{"compound": "intermetallic Ag3Cu3Sn2", "space_group": "P-6m2, hexagonal", "system": "+1.2% [1-100] uniaxial strain", "method": "DFT-r2SCAN", "density of states N(E) averaged over approximately E_F ± 0.2 eV [states/eV per atom]": 0.251, "strain energy per atom [meV atom⁻¹]": 0.590, "uniaxial stress (+ tensile, − compressive) [GPa]": 1.012}